Calculated properties

Task: estimate the r²SCAN result for a neutral P-on-Mo antisite in MoPO5 [P4/n] (28-atom cell, from the pure elements) (remark: doubtful: it includes the strain energy of another functional's geometry).
Answer: formation energy E_f 2.6 eV

Task: estimate the vdW-DF result for CsK₂RbI₂Br₂ [I4̄m2, no. 119].
Answer: mean atomic volume 47 Å³ per atom